DFT results

When one additional C atom incorporated in an amorphous Ti35Si22N43 matrix (single supercell, highest saddle of the minimax percolating path, d(Si) = 1.77 Å, d(Ti) = 1.94, 1.98 Å, ZPE-uncorrected) is calculated with r2SCAN meta-GGA (remark: not checked against measurements; a most stable site has a host atom moved to another place, and a lower one may have been missed; for H in metallic glasses such barriers are mostly above the measured ones; a learned potential made the glass), the energy barrier to diffusion E_diff is 3.13 eV.
When an O atom (bonded to 1 In and 3 Zn; to 1 In and 2 Zn without the defect; 3.36 Å from the defect) at an O vacancy with one H 3.6 Å away (charge -1; as H on metal; the missing O was bonded to 1 In and 3 Zn; the metals nearest to the vacant site are In at 2.0 Å, Zn at 2.1 Å, In at 2.4 Å, In at 2.6 Å and Zn at 3.1 Å) in a-InZnO (In:Zn = 1:1) is calculated with HSE06 on r2SCAN geometries (remark: such values missed their lab check; a learned potential made the glass; it may ionize in a larger cell; metals trap two of the electrons, and in HSE06 such forms are almost never as stable as charge +1; the sign means little, as η is near 1), the ¹⁷O quadrupole coupling constant (C_Q) is 3.00 MHz.
We ran r2SCAN+rVV10 on a ferroelectric Pca2_1 Hf0.5Zr0.5O2(001) film sandwiched between Ti-terminated TiN(111) electrodes under short-circuit conditions (8 cation planes thick, ordered alloy, rock-salt TiN strained to fit the film, abrupt single-domain model, polarization counted from cubic fluorite, with 1/2 O added and 1/2 H added for each outermost cation at its top interface, polarized away from the top interface, at the interface that the polarization points away from) (remark: not checked against measurements; the film became distorted at an interface) and found that its 2D density of Hf(film)···Ti(electrode) close contacts is 11.4 per nm², its minimum Hf(film)–Ti(electrode) interatomic distance d_min is 3.07 Å, its interatomic distance averaged over Hf(film)···Ti(electrode) contacts is 3.47 Å, its 2D density of Zr(film)···Ti(electrode) close contacts is 11.4 per nm², its minimum Zr(film)–Ti(electrode) interatomic distance d_min is 3.07 Å and its interatomic distance averaged over Zr(film)···Ti(electrode) contacts is 3.41 Å.
When the recoil ejection of HfCl from the surface of amorphous HfO2 with 6.7 OH per nm², then modified (OH replaced by Cl: 3.3 per nm²) (kick along the outward normal to the group HfCl as a whole with ligands that it shared with its neighbours, which has 5 Hf-O, 1 Hf-Cl and 1 Cl-Hf bonds to the surface and whose Hf lies 3.39 Å below the highest atom, 1.19 nm² cell at 0 K) is calculated with r2SCAN meta-GGA (remark: a learned potential made the glass; on a coarse k-mesh that may miss the band edges), the theoretical initial band gap of the slab (before the kick) is 4.26 eV.